DFT results

Rb₂GeAs₂Se₆ (P-3) / r2SCAN with spin–orbit coupling / spin splitting ΔE_VB 0.00 meV / VB spin-splitting coefficient α 0.00 eV Å / energy separation of the spin-split conduction bands 0.00 meV / spin-splitting parameter α of the conduction band 0.00 eV Å